{"compound": "clean Si(001)-(2×1) under +1.5% biaxial strain", "system": "reaction SiH2Cl2(g) → SiHCl2* + H* (dissociative adsorption) at the two atoms of one dimer (bare Si and bare Si), slab model with a 2.44 nm² lateral cell", "method": "transition-state theory on rev-vdW-DF2//r2SCAN+rVV10", "remark": "r2SCAN+rVV10 missed its lab check on barriers", "log10[k(800 °C)/s⁻¹], starting from the adsorbed state": 11.4, "log10[k(1000 °C)/s⁻¹], starting from the adsorbed state": 11.5}
{"compound": "amorphous SiO2 with a surface OH concentration of 4.1 per nm²", "system": "reaction O-H* + (O)2GaMe* → (O)3Ga* + CH4 (later ligand exchange; following O-H* + GaMe3 → O-GaMe2* + CH4 and then O-H* + O-GaMe2* → (O)2GaMe* + CH4; the grafted Ga is bonded to two O of the surface), slab model with a 1.45 nm² lateral cell", "method": "transition-state theory on ωB97M-V//r2SCAN+rVV10", "remark": "r2SCAN+rVV10 missed its lab check on barriers; may be largely strain; one patch of a glass that a learned potential made", "decadic logarithm of the kinetic constant for passing over the barrier, k in s⁻¹, at 100 °C": -19.7, "decadic logarithm of the kinetic constant for passing over the barrier, k in s⁻¹, at 200 °C": -12.9, "decadic logarithm of the kinetic constant for passing over the barrier, k in s⁻¹, at 300 °C": -8.6, "decadic logarithm of the kinetic constant for passing over the barrier, k in s⁻¹, at 400 °C": -5.5}
{"compound": "H-passivated Si0.5Ge0.5(001)-(2×1) strained to the Si lattice constant (−2.0%)", "system": "reaction Si3H8(g) + H* → SiH3* + Si2H6(g) (exchange with a surface group; the molecule's Si atom gives one of its own H atoms to the leaving group, and takes the surface's) at a surface Si atom, slab model with a 2.36 nm² lateral cell", "method": "transition-state theory on HSE06-D3(BJ)//r2SCAN+rVV10", "remark": "not checked against measurements; a higher saddle may lie on the way; one random arrangement of the alloy", "log10[k(800 °C)/s⁻¹], starting from the adsorbed state": 3.4, "log10[k(1000 °C)/s⁻¹], starting from the adsorbed state": 4.9}
{"compound": "H-passivated Ge(001)-(2×1) with −1.5% biaxial in-plane strain", "system": "reaction H* + H* → H2(g) (recombinative desorption) at the two atoms of one dimer (Ge-H and Ge-H), slab model with a 2.48 nm² lateral cell", "method": "transition-state theory on HSE06-D3(BJ)//r2SCAN+rVV10", "remark": "r2SCAN+rVV10 missed its lab check on barriers", "decadic logarithm of the kinetic constant for passing over the barrier, k in s⁻¹, at 300 °C": -5.2, "decadic logarithm of the kinetic constant for passing over the barrier, k in s⁻¹, at 400 °C": -2.3, "decadic logarithm of the kinetic constant for passing over the barrier, k in s⁻¹, at 500 °C": -0.2}
{"compound": "a-HfO2 surface, F surface density 6.7 nm⁻²", "system": "etch step *HfF5 + *O + HF(g) + HF(g) → *HfF5-F + *O-H + HF(g) (HF splitting its H-F bond over HfF5 and O, with a second HF as the proton's relay), at a site where one Hf atom starts bonded to F at 1.89, F at 2.06, F at 2.09, F at 2.15, F at 2.16, O at 1.96 Å, 1.19 nm² cell", "method": "transition-state theory on ωB97M-V//r2SCAN+rVV10", "remark": "not checked against measurements; one patch of a glass that a learned potential made; one site of one small amorphous model; the barrier may be largely the molecule's release from another site; the products lie above the transition state; the surface is metastable, as it has a lower form", "log10 of the kinetic constant in s⁻¹ for the adsorbed molecule passing over the barrier at 25 °C": 4.7, "log10 of the kinetic constant in s⁻¹ for the adsorbed molecule passing over the barrier at 250 °C": 8.5, "log10 of the kinetic constant in s⁻¹ for the adsorbed molecule passing over the barrier at 600 °C": 10.5}